DFT results

Compound	Space group	Method	Result
Cl$_4$Cs$_2$O$_2$Os	No. 139	r2SCAN+rVV10 shifted to the HSE06 gap	refractive index at 589 nm (across c) 1.83; refractive index at 589 nm (along c) 2.06
BGaO$_4$Sr	No. 56	r2SCAN shifted to the HSE06 gap	refractive index at 589 nm (along a) 1.65; refractive index at 589 nm (along b) 1.62; refractive index at 589 nm (along c) 1.66
Br$_4$Cl$_2$Ga$_2$Zr	No. 12	r2SCAN+rVV10 shifted to the HSE06 gap	refractive index at 589 nm (nearly perpendicular to the ab plane) 2.19; refractive index at 589 nm (along b) 2.22; refractive index at 589 nm (at 5° from a) 2.33
RbBa2PtO4	I4/mmm	r2SCAN shifted to the HSE06 gap	refractive index at 589 nm (across c) 2.45; refractive index at 589 nm (along c) 2.10
NaNdO$_8$S$_2$	No. 2	r2SCAN shifted to the HSE06 gap	refractive index at 589 nm (at 17° from c) 1.64; refractive index at 589 nm (at 8° from b) 1.65; refractive index at 589 nm (at 12° from a) 1.69
Cr$_5$O$_{10}$P$_2$	No. 2	r2SCAN+U shifted to the HSE06 gap	refractive index at 589 nm (at 33° from c) 1.85; refractive index at 589 nm (at 42° from a) 1.86; refractive index at 589 nm (at 12° from b) 1.91
BaNiRuO$_6$ (barium nickel ruthenium oxide)	No. 5	r2SCAN+U shifted to the HSE06 gap	refractive index at 589 nm (at 16° from c) 2.73; refractive index at 589 nm (at 15° from a) 3.57; refractive index at 589 nm (along b) 3.76
C$_5$H$_{12}$N$_2$O$_3$	No. 13	r2SCAN+rVV10 shifted to the HSE06 gap	refractive index at 589 nm (at 39° from c) 1.53; refractive index at 589 nm (at 32° from a) 1.58; refractive index at 589 nm (along b) 1.61
Ca$_3$CoScO$_6$ (calcium cobalt scandium oxide)	No. 167	r2SCAN+U shifted to the HSE06 gap	refractive index at 589 nm (across c) 2.01; refractive index at 589 nm (along c) 2.13
AuGa$_4$S$_7$ (gold gallium sulfide)	No. 31	r2SCAN+rVV10 shifted to the HSE06 gap	refractive index at 589 nm (along a) 1.67; refractive index at 589 nm (along b) 2.40; refractive index at 589 nm (along c) 2.31
C$_{12}$H$_{18}$CuN$_4$O$_4$	No. 4	r2SCAN+rVV10 shifted to the HSE06 gap	refractive index at 589 nm (at 28° from a) 1.71; refractive index at 589 nm (along b) 1.71; refractive index at 589 nm (at 15° from c) 1.81
BiMg2GaO6	R3	r2SCAN shifted to the HSE06 gap	refractive index at 589 nm (across c) 2.21; refractive index at 589 nm (along c) 2.19
CeCo(PO4)2	C2/m	r2SCAN+U shifted to the HSE06 gap	refractive index at 589 nm (at 6° from c) 1.74; refractive index at 589 nm (at 25° from b) 2.30; refractive index at 589 nm (at 26° from a) 2.35
I$_2$La$_2$MgN$_2$	No. 139	r2SCAN+rVV10 shifted to the HSE06 gap	refractive index at 589 nm (across c) 2.55; refractive index at 589 nm (along c) 2.60
Ba$_2$BiNbO$_6$ (barium bismuth niobium oxide)	No. 12	r2SCAN shifted to the HSE06 gap + spin-orbit coupling	refractive index at 589 nm (along b) 2.42; refractive index at 589 nm (at 9° from a) 2.43; refractive index at 589 nm (nearly perpendicular to the ab plane) 2.43
AgSbSrTe$_3$	No. 11	r2SCAN+rVV10 shifted to the HSE06 gap	refractive index at 589 nm (perpendicular to the bc plane) 4.40; refractive index at 589 nm (along b) 4.70; refractive index at 589 nm (along c) 4.92
PrNHCl	P63mc	r2SCAN shifted to the HSE06 gap	refractive index at 589 nm (across c) 2.11; refractive index at 589 nm (along c) 1.87
La2P4O13	C2/c	r2SCAN shifted to the HSE06 gap	refractive index at 589 nm (perpendicular to the bc plane) 1.61; refractive index at 589 nm (along b) 1.62; refractive index at 589 nm (along c) 1.64
AgTiWO6	C2/c	r2SCAN shifted to the HSE06 gap	refractive index at 589 nm (at 46° from c) 5.64; refractive index at 589 nm (along b) 2.94; refractive index at 589 nm (at 44° from a) 3.26
C3H9In	R-3	r2SCAN+rVV10 shifted to the HSE06 gap	refractive index at 589 nm (across c) 1.68; refractive index at 589 nm (along c) 1.67
Rb2Tl3NpS6	C2/m	r2SCAN+rVV10 shifted to the HSE06 gap	refractive index at 589 nm (along b) 2.95; refractive index at 589 nm (at 12° from a) 3.08; refractive index at 589 nm (at 32° from c) 3.70
CsNa$_3$P$_4$O$_{12}$·4H$_2$O	No. 44	r2SCAN shifted to the HSE06 gap	refractive index at 589 nm (along a) 1.51; refractive index at 589 nm (along b) 1.49; refractive index at 589 nm (along c) 1.52
CsNaHgSe	P4/nmm	r2SCAN+rVV10 shifted to the HSE06 gap	refractive index at 589 nm (across c) 2.36; refractive index at 589 nm (along c) 2.31
Sm$_3$BeCrS$_7$ (samarium beryllium chromium sulfide)	No. 173	r2SCAN shifted to the HSE06 gap	refractive index at 589 nm (across c) 2.89; refractive index at 589 nm (along c) 3.03